Computed values

compound; symmetry; system; theory; remark; result
YNi12B6; R-3m, No. 166; at the r2SCAN equilibrium geometry; PBEsol; -; "product ρλ of resistivity and mean free path (constant mean free path, along a) 14.6 ×10⁻¹⁶ Ω m²; product ρλ of resistivity and mean free path (constant mean free path, along c) 12.2 ×10⁻¹⁶ Ω m²; product ρλ of resistivity and mean free path (constant mean free path, from the conductivity's mean over directions) 13.7 ×10⁻¹⁶ Ω m²"
rock-salt scandium monosulfide; Fm-3m, No. 225; at the r2SCAN equilibrium geometry; PBEsol; -; product ρλ of resistivity and mean free path (constant mean free path) 8.63 ×10⁻¹⁶ Ω m²
Ta2Se3; P2_1/m, No. 11; r2SCAN cell and atomic positions, with c > a > b; LAK; -; product ρλ of resistivity and mean free path (constant mean free path, from the conductivity's mean over directions) 39.1 ×10⁻¹⁶ Ω m²
Zr3As2; Pnma, No. 62; r2SCAN-optimized geometry with lattice parameters b < c < a; r²SCAN with spin–orbit coupling; -; "product ρλ of resistivity and mean free path (constant mean free path, along a) 33.3 ×10⁻¹⁶ Ω m²; product ρλ of resistivity and mean free path (constant mean free path, along b) 40.0 ×10⁻¹⁶ Ω m²; product ρλ of resistivity and mean free path (constant mean free path, along c) 27.3 ×10⁻¹⁶ Ω m²; product ρλ of resistivity and mean free path (constant mean free path, from the conductivity's mean over directions) 32.7 ×10⁻¹⁶ Ω m²"
CsHgBr3; Pm-3m, No. 221; at the r2SCAN equilibrium geometry; r²SCAN with spin–orbit coupling; without dispersion, so weakly bound layers or chains may lie too far apart; product ρλ of resistivity and mean free path (constant mean free path) 131 ×10⁻¹⁶ Ω m²
Nb2InC MAX phase; P63/mmc; r2SCAN structure; r²SCAN with spin–orbit coupling; -; "product ρλ of resistivity and mean free path (constant mean free path, along a) 12.9 ×10⁻¹⁶ Ω m²; product ρλ of resistivity and mean free path (constant mean free path, along c) 22.5 ×10⁻¹⁶ Ω m²; product ρλ of resistivity and mean free path (constant mean free path, from the conductivity's mean over directions) 15.0 ×10⁻¹⁶ Ω m²"
B2 HfRu; -; at the r2SCAN equilibrium geometry; r2SCAN; -; product ρλ of resistivity and mean free path (constant mean free path) 23.1 ×10⁻¹⁶ Ω m²
Mo3B2; P4/mbm, No. 127; -; RPBE; not checked against measurements; "product ρλ of resistivity and mean free path (constant mean free path, along a) 8.26 ×10⁻¹⁶ Ω m²; product ρλ of resistivity and mean free path (constant mean free path, along c) 11.1 ×10⁻¹⁶ Ω m²; product ρλ of resistivity and mean free path (constant mean free path, averaged over directions) 9.03 ×10⁻¹⁶ Ω m²"
delafossite platinum cobaltate; -; at the r2SCAN equilibrium geometry; LAK; -; "product ρλ of resistivity and mean free path (constant mean free path, along a) 15.0 ×10⁻¹⁶ Ω m²; product ρλ of resistivity and mean free path (constant mean free path, along c) 25800 ×10⁻¹⁶ Ω m²; product ρλ of resistivity and mean free path (constant mean free path, from the conductivity's mean over directions) 22.4 ×10⁻¹⁶ Ω m²"
Li3In2; R-3m; r2SCAN structure; r2SCAN; -; "product ρλ of resistivity and mean free path (constant mean free path, along a) 15.5 ×10⁻¹⁶ Ω m²; product ρλ of resistivity and mean free path (constant mean free path, along c) 21.9 ×10⁻¹⁶ Ω m²; product ρλ of resistivity and mean free path (constant mean free path, from the conductivity's mean over directions) 17.1 ×10⁻¹⁶ Ω m²"
PdCd; P4/mmm; r2SCAN structure; PBEsol; -; "product ρλ of resistivity and mean free path (constant mean free path, along a) 15.0 ×10⁻¹⁶ Ω m²; product ρλ of resistivity and mean free path (constant mean free path, along c) 8.44 ×10⁻¹⁶ Ω m²; product ρλ of resistivity and mean free path (constant mean free path, from the conductivity's mean over directions) 11.9 ×10⁻¹⁶ Ω m²"
GaNb4S8; F-43m, No. 216; at the r2SCAN equilibrium geometry; PBEsol; -; product ρλ of resistivity and mean free path (constant mean free path) 43.7 ×10⁻¹⁶ Ω m²
Lu2Zn17; R-3m, No. 166; at the r2SCAN equilibrium geometry; HSE06; -; "product ρλ of resistivity and mean free path (constant mean free path, along a) 19.9 ×10⁻¹⁶ Ω m²; product ρλ of resistivity and mean free path (constant mean free path, along c) 18.7 ×10⁻¹⁶ Ω m²; product ρλ of resistivity and mean free path (constant mean free path, from the conductivity's mean over directions) 19.5 ×10⁻¹⁶ Ω m²"
SrNi5P3; Cmcm; r2SCAN structure, axes a < c < b; LAK; -; "product ρλ of resistivity and mean free path (constant mean free path, along a) 15.1 ×10⁻¹⁶ Ω m²; product ρλ of resistivity and mean free path (constant mean free path, along b) 30.0 ×10⁻¹⁶ Ω m²; product ρλ of resistivity and mean free path (constant mean free path, along c) 24.0 ×10⁻¹⁶ Ω m²; product ρλ of resistivity and mean free path (constant mean free path, from the conductivity's mean over directions) 21.3 ×10⁻¹⁶ Ω m²"
Y2Zn17; R-3m, No. 166; at the r2SCAN equilibrium geometry; HSE06; -; "product ρλ of resistivity and mean free path (constant mean free path, along a) 20.3 ×10⁻¹⁶ Ω m²; product ρλ of resistivity and mean free path (constant mean free path, along c) 19.2 ×10⁻¹⁶ Ω m²; product ρλ of resistivity and mean free path (constant mean free path, from the conductivity's mean over directions) 19.9 ×10⁻¹⁶ Ω m²"
MgRh6P4; P-6m2, No. 187; at the r2SCAN equilibrium geometry; HSE06; -; "product ρλ of resistivity and mean free path (constant mean free path, along a) 27.3 ×10⁻¹⁶ Ω m²; product ρλ of resistivity and mean free path (constant mean free path, along c) 25.8 ×10⁻¹⁶ Ω m²; product ρλ of resistivity and mean free path (constant mean free path, from the conductivity's mean over directions) 26.8 ×10⁻¹⁶ Ω m²"
La2MgCu2; P4/mbm, No. 127; at the r2SCAN equilibrium geometry; HSE06; -; "product ρλ of resistivity and mean free path (constant mean free path, along a) 16.4 ×10⁻¹⁶ Ω m²; product ρλ of resistivity and mean free path (constant mean free path, along c) 16.6 ×10⁻¹⁶ Ω m²; product ρλ of resistivity and mean free path (constant mean free path, from the conductivity's mean over directions) 16.5 ×10⁻¹⁶ Ω m²"
LuAuAl; P-62m, No. 189; at the r2SCAN equilibrium geometry; LAK; -; "product ρλ of resistivity and mean free path (constant mean free path, along a) 21.0 ×10⁻¹⁶ Ω m²; product ρλ of resistivity and mean free path (constant mean free path, along c) 10.8 ×10⁻¹⁶ Ω m²; product ρλ of resistivity and mean free path (constant mean free path, from the conductivity's mean over directions) 16.0 ×10⁻¹⁶ Ω m²"
Sr3Ge2N2; P2_1/m, No. 11; r2SCAN cell and atomic positions, with c > a > b; HSE06; -; product ρλ of resistivity and mean free path (constant mean free path, from the conductivity's mean over directions) 51.0 ×10⁻¹⁶ Ω m²
Hf2Ga; I4/mcm, No. 140; at the r2SCAN equilibrium geometry; HSE06; -; "product ρλ of resistivity and mean free path (constant mean free path, along a) 17.3 ×10⁻¹⁶ Ω m²; product ρλ of resistivity and mean free path (constant mean free path, along c) 7.81 ×10⁻¹⁶ Ω m²; product ρλ of resistivity and mean free path (constant mean free path, from the conductivity's mean over directions) 12.3 ×10⁻¹⁶ Ω m²"
Y3Rh3Ga8; Immm; r2SCAN structure, axes a < b < c; LAK; -; "product ρλ of resistivity and mean free path (constant mean free path, along a) 18.2 ×10⁻¹⁶ Ω m²; product ρλ of resistivity and mean free path (constant mean free path, along b) 17.1 ×10⁻¹⁶ Ω m²; product ρλ of resistivity and mean free path (constant mean free path, along c) 30.5 ×10⁻¹⁶ Ω m²; product ρλ of resistivity and mean free path (constant mean free path, from the conductivity's mean over directions) 20.5 ×10⁻¹⁶ Ω m²"
Y5Pd2In4; Pbam; r2SCAN structure, axes c < a < b; LAK; -; "product ρλ of resistivity and mean free path (constant mean free path, along a) 27.3 ×10⁻¹⁶ Ω m²; product ρλ of resistivity and mean free path (constant mean free path, along b) 45.7 ×10⁻¹⁶ Ω m²; product ρλ of resistivity and mean free path (constant mean free path, along c) 15.4 ×10⁻¹⁶ Ω m²; product ρλ of resistivity and mean free path (constant mean free path, from the conductivity's mean over directions) 24.3 ×10⁻¹⁶ Ω m²"
TaIr; Pmma, No. 51; r2SCAN-optimized geometry with lattice parameters b < c < a; HSE06; -; "product ρλ of resistivity and mean free path (constant mean free path, along a) 12.6 ×10⁻¹⁶ Ω m²; product ρλ of resistivity and mean free path (constant mean free path, along b) 6.56 ×10⁻¹⁶ Ω m²; product ρλ of resistivity and mean free path (constant mean free path, along c) 10.2 ×10⁻¹⁶ Ω m²; product ρλ of resistivity and mean free path (constant mean free path, from the conductivity's mean over directions) 9.09 ×10⁻¹⁶ Ω m²"
ZrIrSn; P-62c, No. 190; at the r2SCAN equilibrium geometry; LAK; -; "product ρλ of resistivity and mean free path (constant mean free path, along a) 78.8 ×10⁻¹⁶ Ω m²; product ρλ of resistivity and mean free path (constant mean free path, along c) 19.5 ×10⁻¹⁶ Ω m²; product ρλ of resistivity and mean free path (constant mean free path, from the conductivity's mean over directions) 39.1 ×10⁻¹⁶ Ω m²"
KCu4Se3; P4/mmm, No. 123; at the r2SCAN equilibrium geometry; PBEsol; -; "product ρλ of resistivity and mean free path (constant mean free path, along a) 23.6 ×10⁻¹⁶ Ω m²; product ρλ of resistivity and mean free path (constant mean free path, along c) 121 ×10⁻¹⁶ Ω m²; product ρλ of resistivity and mean free path (constant mean free path, from the conductivity's mean over directions) 32.3 ×10⁻¹⁶ Ω m²"
ditantalum nitride; P-3m1, No. 164; -; RPBE; not checked against measurements; "product ρλ of resistivity and mean free path (constant mean free path, along a) 11.8 ×10⁻¹⁶ Ω m²; product ρλ of resistivity and mean free path (constant mean free path, along c) 8.05 ×10⁻¹⁶ Ω m²; product ρλ of resistivity and mean free path (constant mean free path, averaged over directions) 10.2 ×10⁻¹⁶ Ω m²"
L10 silver antimony telluride; -; at the r2SCAN equilibrium geometry; PBEsol; "without dispersion, so weakly bound layers or chains may lie too far apart; the lattice has imaginary phonons at 295 K in one or more functionals"; "product ρλ of resistivity and mean free path (constant mean free path, along a) 15.9 ×10⁻¹⁶ Ω m²; product ρλ of resistivity and mean free path (constant mean free path, along c) 18.3 ×10⁻¹⁶ Ω m²; product ρλ of resistivity and mean free path (constant mean free path, from the conductivity's mean over directions) 16.6 ×10⁻¹⁶ Ω m²"
aluminum diboride; P6/mmm, No. 191; -; LAK; not checked against measurements; "product ρλ of resistivity and mean free path (constant mean free path, along a) 11.2 ×10⁻¹⁶ Ω m²; product ρλ of resistivity and mean free path (constant mean free path, along c) 6.67 ×10⁻¹⁶ Ω m²; product ρλ of resistivity and mean free path (constant mean free path, averaged over directions) 9.13 ×10⁻¹⁶ Ω m²"
LaRe2Si2; Imma, No. 74; r²SCAN geometry, a < b < c setting; LAK; -; "product ρλ of resistivity and mean free path (constant mean free path, along a) 21.1 ×10⁻¹⁶ Ω m²; product ρλ of resistivity and mean free path (constant mean free path, along b) 29.1 ×10⁻¹⁶ Ω m²; product ρλ of resistivity and mean free path (constant mean free path, along c) 114 ×10⁻¹⁶ Ω m²; product ρλ of resistivity and mean free path (constant mean free path, from the conductivity's mean over directions) 33.2 ×10⁻¹⁶ Ω m²"
PdSn4; Ccce, No. 68; geometry optimized at the r²SCAN level, axis convention c < a < b; r2SCAN; -; "product ρλ of resistivity and mean free path (constant mean free path, along a) 18.2 ×10⁻¹⁶ Ω m²; product ρλ of resistivity and mean free path (constant mean free path, along b) 21.3 ×10⁻¹⁶ Ω m²; product ρλ of resistivity and mean free path (constant mean free path, along c) 18.6 ×10⁻¹⁶ Ω m²; product ρλ of resistivity and mean free path (constant mean free path, from the conductivity's mean over directions) 19.3 ×10⁻¹⁶ Ω m²"
LaRu2P2; I4/mmm, No. 139; at the r2SCAN equilibrium geometry; r²SCAN with spin–orbit coupling; -; "product ρλ of resistivity and mean free path (constant mean free path, along a) 18.3 ×10⁻¹⁶ Ω m²; product ρλ of resistivity and mean free path (constant mean free path, along c) 9.20 ×10⁻¹⁶ Ω m²; product ρλ of resistivity and mean free path (constant mean free path, from the conductivity's mean over directions) 13.8 ×10⁻¹⁶ Ω m²"
Hg3Tl; Pm-3m; r2SCAN structure; HSE06; -; product ρλ of resistivity and mean free path (constant mean free path) 14.1 ×10⁻¹⁶ Ω m²